Calculated properties

Formula; Space group; System; Method; Remark; Electron affinity [eV]; experiment
Ta2S3; -; film, in (110) orientation,, ~11 Å thick, outermost Ta replaced by V; HSE; -; 3.31; -
BiF2Cl(001); Cmcm; film 14.3 angstroms in thickness; HSE; -; 4.34; -
Tl2CdGeS4(100); I-42m; film 3.8 angstroms in thickness; r²SCAN; -; 4.58; -
Rb2LiTiCl6(10-10); P-3m1; film 6.0 angstroms in thickness; HSE; -; 2.53; -
LiCaAs; -; film, in (001) orientation,, ~8 Å thick; GGA-PBEsol; -; 1.94; -
Y2CI2; -; two-dimensional (2D) nanosheet; HSE; -; 4.40; -
CaTl2Br4(001); C2/m; film 15.8 angstroms in thickness; LDA; -; 2.95; -
P; P-3m1; two-dimensional (2D) nanosheet, 1 ML; r2SCAN+D3(BJ); -; 4.23; -
SrYAuSe3; -; (010) film, about 8 Å thick (on the ordered crystal's own axes), with S for the outermost Se; HISS+SOC; -; 3.22; -
BaY2NiO5(100); Immm; film 7.5 angstroms in thickness; HISS; not the ground state; 1.29; -
anatase-type ZrO2(110); -; film 5.7 angstroms in thickness; HSE06@PBE; -; 2.12; ZrO2 (phase not stated): electron affinity = 2.5 eV
Ca5S4Se(110); C2/m; film 7.6 angstroms in thickness; LDA; -; 2.74; -
beta-NaBH4(001); P42/nmc; film 11.6 angstroms in thickness; r²SCAN; -; 0.50; -
Li2TlCl3(010); Immm; film 5.1 angstroms in thickness; vdW-DF-C09; -; 2.36; -
CdZn2Se3(10-10); P31m; film 18.4 angstroms in thickness; HSE; -; 3.89; -
Ga2SeS; -; two-dimensional (2D) nanosheet; LDA; -; 4.00; -
Al2CS(110); I-42d; film 10.6 angstroms in thickness; r2SCAN+D3(BJ); -; 3.62; -
HMnCl3; -; copper replacing manganese (CuMn) in a sheet, 1-in-6 replacement; r2SCAN+rVV10; "not the ground state; doubtful: the cell isn't fully relaxed"; 6.21; -
CdHgSSe(11-20); P3m1; film 8.5 angstroms in thickness; HSE; -; 4.24; -
SrZnAsF(100); P4/nmm; film 4.1 angstroms in thickness; HSE; -; 2.89; -
PbO; Pnma; two-dimensional (2D) nanosheet, 2-layer; LAK; -; 2.15; -
Ra2PbTeO6; Fm-3m; (110) surface, 9.2 Å film; HISS; -; 3.27; -
SrMg2As2(11-20); P-3m1; film 8.8 angstroms in thickness; HSE; -; 2.76; -
Sn3S4Se2; -; neutral Sn vacancy in a sheet, 36-atom cell; GGA-PBEsol; doubtful; 5.13; -